compound, symmetry, system, theory, result
SnAg₂MgSe₄, "P-42m, #111", [001] axis strained uniaxially by +3%, hybrid DFT (HSE06), calculated minimum direct energy gap 0.982 eV; strain energy 2.225 meV per atom; stress along the uniaxial loading direction (positive for tension) 0.894 GPa
W₃S₈O, "Cmmm, #65", under 8 GPa, DFT (r2SCAN), mean density of states in a window of roughly ±0.4 eV centred on E_F 0.476 states/eV per atom